With DFT-r2SCAN, we obtain for LuY7O12 (space group I212121) a percent change of axes for 1 percent of volume (a) of 0.34, a percent change of axes for 1 percent of volume (b) of 0.33 and a percent change of axes for 1 percent of volume (c) of 0.33.
With DFT-r2SCAN, we obtain for orthorhombic hafnium oxide phosphate (space group Cmce, orthorhombic) (temperature: 300 K) a lattice thermal conductivity (a) of 7.5 W/(m K), a lattice thermal conductivity (b) of 5.1 W/(m K) and a lattice thermal conductivity (c) of 4.9 W/(m K).